Task: estimate the DFT (PBEsol) result for hexagonal CsVCl3 (space group P63/mmc) (remark: not the ground state).
Answer: net magnetic moment μ 0.5 μB per atom